Simulation summary

Formula  Space group  Case  measured  Functional  Remark  Result
monoclinic ZnN$_{2}$F$_{2}$  C2/m  substitutional carbon on the nitrogen site (C$_{\mathrm{N}}$), on 1 of 14 sublattice sites  -  rVV10  -  net spin moment of the cell 1 μB; largest spin moment on one atom 0.178 μB
monoclinic nickel metasilicate (NiSiO$_{3}$)  C2/c  neutral oxygen monovacancy (V$_{\mathrm{O}}$) (site 1 of 3), 40-atom supercell  -  DD-RSH-CAM  doubtful: the run may have ended in a false, metastable or unconverged electronic or spin state  calculated widest gap near the Fermi level 5.494 eV; calculated gap between filled and empty levels 5.494 eV; net spin moment of the cell 14 μB
rhombohedral ordered Cd$_{0.8}$Zn$_{0.2}$S$_{0.2}$Te$_{0.8}$  R3m  -  -  LDA  -  calculated gap between filled and empty levels 0.156 eV
orthorhombic ScPt$_{2}$Si  Cmcm  -  -  rVV10  doubtful: it includes the strain energy of another functional's geometry  formation energy -1.04 eV/atom
(11$\bar{2}$0)-oriented rhombohedral ordered In$_{0.5}$GaAl$_{0.5}$O$_{3}$ surface  R$\bar{3}$  10.3 Å thin film  -  LDA  -  electron affinity 5.55 eV
Sb2OS2  C2/m  -  -  r2SCAN  -  formation energy -0.70 eV/atom
rhombohedral lithium niobate  R3c  substitutional phosphorus on the oxygen site (P$_{\mathrm{O}}$), on 1 of 24 sublattice sites  -  HSE06  -  calculated gap between filled and empty levels 1.702 eV; net spin moment of the cell 1 μB; largest spin moment on one atom 0.442 μB
trigonal CaMg$_{2}$P$_{2}$O$_{8}$  P$\bar{3}$  -  -  HSE06  -  volume 13.5 Å³/atom
HfTaAg  P4/nmm  (101) surface, 12.8 Å film  -  MS-PBEl  doubtful: it includes the strain energy of another functional's geometry  surface energy 2.03 J/m2
cubic Ba$_{2}$TiNbO$_{6}$  Fm$\bar{3}$m  substitutional cadmium on the titanium site (Cd$_{\mathrm{Ti}}$), on 1 of 4 sublattice sites  -  HSE06  -  density of states within about 0.4 eV of the Fermi level 0.093 states/eV per atom
rhombohedral CaBi$_{2}$TiO$_{6}$  R3  substitutional cadmium on the bismuth site (Cd$_{\mathrm{Bi}}$) (3-fold site), on 1 of 6 sublattice sites  -  r2SCAN  -  net spin moment of the cell 1 μB; largest spin moment on one atom 0.202 μB
tetragonal Sr$_{2}$PdCu$_{4}$Sb$_{3}$  P$\bar{4}$m2  neutral strontium interstitial (Sr$_{\mathrm{i}}$), 30-atom supercell  -  r2SCAN  -  density of states within about 0.4 eV of the Fermi level 0.276 states/eV per atom
monoclinic calcium tungstate (CaWO$_{4}$)  P2/c  (0 1 0) slab, 5.8 Å thin film  -  PBEsol  -  surface energy 0.30 J/m2
Sn5Ge3Si4  Pm  In substituting for Sn (site 5 of 5), 1 in 10  -  PBEsol  -  substitution energy 0.16 eV
tetragonal SrIn$_{6}$Ga$_{2}$  P4/mmm  -  -  r2SCAN  -  density of states within about 0.4 eV of the Fermi level 0.404 states/eV per atom
(0 1 0)-oriented monoclinic ordered Hg$_{0.4}$Zn$_{0.6}$Se$_{0.6}$Te$_{0.4}$ surface  Cm  4.2 Å thin film  -  HSE06  -  calculated smallest direct gap 2.575 eV
tetragonal Fe$_{2}$Al  I4$_{1}$/amd  -  -  GAM  doubtful: it includes the strain energy of another functional's geometry  formation energy -0.12 eV/atom
orthorhombic ZrIrP  Pnma  -  -  PET-OMat-S (machine-learned potential)  -  formation energy -1.18 eV/atom
chromium gallium carbide MAX phase  -  substitutional calcium on the chromium site (Ca$_{\mathrm{Cr}}$), on 1 of 16 sublattice sites  -  r²SCAN+rVV10  -  density of states within about 0.4 eV of the Fermi level 0.637 states/eV per atom; spin polarisation near the Fermi level 50.01 %; net spin moment of the cell 28.16 μB; largest spin moment on one atom 2.168 μB
monoclinic CaMg$_{8}$Rh$_{4}$  C2/m  neutral magnesium monovacancy (V$_{\mathrm{Mg}}$) (next to 6 Mg and 4 Rh), 26-atom supercell  -  HSE06  -  density of states within about 0.4 eV of the Fermi level 0.363 states/eV per atom
rhombohedral Ni$_{3}$InSnS$_{2}$  R$\bar{3}$m  neutral indium monovacancy (V$_{\mathrm{In}}$), 28-atom supercell  -  optB88-vdW  -  density of states within about 0.4 eV of the Fermi level 0.487 states/eV per atom
W2ReS4Se2  Cm  sheet, 1 layer  -  SG4  doubtful  work function 3.92 eV
(0 0 1)-oriented orthorhombic NiCu$_{3}$ surface  Pmmn  12.9 Å thin film  bulk Cu0.75Ni0.25 (alloy, Fm-3m): band gap 0 eV (metallic, no gap)  HSE06  -  calculated band gap 0.00 eV
SrPdGa2Si  C2  -  -  PET-OMat-S (machine-learned potential)  -  volume 20.0 Å³/atom